Calculated properties

ωB97X-D3(BJ) gives gaseous AlCl2(OEt) (name: dichloro(ethoxo)aluminium) a Hirshfeld partial charge on aluminum of 0.61 e, a lowest net atomic charge on Cl from Hirshfeld population analysis of -0.20 e, a max. Hirshfeld charge on one Cl atom of -0.19 e and a Hirshfeld partial charge of the ethoxo group of -0.22 e.
ωB97X-D3(BJ) gives gaseous AlMe(NMe2)⁻ (singlet, anion of: (dimethylamido)(methyl)aluminium) a Hirshfeld partial charge on aluminum of -0.18 e, a q<sub>Hirshfeld</sub>(CH₃) of -0.38 e and a dimethylamido ligand charge (Hirshfeld) of -0.44 e.
ωB97X-D3(BJ) gives gaseous AlMe(hfac) (name: (hexafluoroacetylacetonato)(methyl)aluminium) a Hirshfeld partial charge on aluminum of 0.74 e, a q<sub>Hirshfeld</sub>(CH₃) of -0.10 e, a Hirshfeld charge on the hexafluoroacetylacetonato ligand of -0.64 e, a Hirshfeld spin density on Al of 0.02, an integrated Hirshfeld spin density on the methyl group of 0.00 and a Hirshfeld spin population on the hexafluoroacetylacetonato ligand of 0.98.
ωB97X-D3(BJ) gives gaseous Al(SiH3)⁻ (doublet, anion of: (silyl)aluminium) a Hirshfeld partial charge on aluminum of -0.49 e, a Hirshfeld charge of the silyl group of -0.51 e, a Hirshfeld spin density on Al of 0.81 and a silyl Hirshfeld spin population of 0.19.
ωB97X-D3(BJ) gives gaseous AlCl2(StBu)⁺ (doublet, cation of: (tert-butanethiolato)dichloroaluminium) a Hirshfeld partial charge on aluminum of 0.54 e, a Hirshfeld partial charge on each chlorine atom of -0.11 e, a Hirshfeld charge on the tert-butanethiolato ligand of 0.68 e, a Hirshfeld spin density on Al of 0.03, an integrated spin density on each Cl atom (Hirshfeld partitioning) of 0.01 and a Hirshfeld spin population on the tert-butanethiolato ligand of 0.94.
ωB97X-D3(BJ) predicts that gaseous AlCl2(dmp) (name: dichloro(3-dimethylaminopropyl)aluminium) has a Hirshfeld partial charge on aluminum of 0.40 e, a Hirshfeld partial charge on each chlorine atom of -0.27 e and a Hirshfeld charge on the 3-dimethylaminopropyl ligand of 0.13 e.
ωB97X-D3(BJ) gives gaseous AlH2Ph (name: dihydrido(phenyl)aluminium) a Hirshfeld partial charge on aluminum of 0.50 e, a Hirshfeld atomic charge of each terminal H bound to the Al centre of -0.17 e and a Hirshfeld charge on the phenyl ligand of -0.17 e.
ωB97X-D3(BJ) predicts that gaseous AlH(OMe)2 (name: hydridodimethoxoaluminium) has a Hirshfeld partial charge on aluminum of 0.65 e, a Hirshfeld net atomic charge of the lone H substituent at the central Al of -0.14 e and a Hirshfeld charge on each methoxy ligand of -0.25 e.
ωB97X-D3(BJ) gives gaseous AlH(iBu)⁻ (singlet, anion of: hydrido(isobutyl)aluminium) a Hirshfeld partial charge on aluminum of -0.27 e, a Hirshfeld net atomic charge of the lone H substituent at the central Al of -0.27 e and a Hirshfeld charge on the isobutyl ligand of -0.46 e.